Computed values

At the PBE level, a neutral Au vacancy (next to 3 Ag, 6 Au and 2 In) in AgAu3In in No. 156 (30-site supercell) shows a D(E) averaged from about 0.4 eV below to about 0.4 eV above EF of 0.282 states/eV per atom.
According to PBE, Sn2Ge3Si3 in P3m1 has a D(E) averaged from about 0.4 eV below to about 0.4 eV above EF of 0.070 states/eV per atom.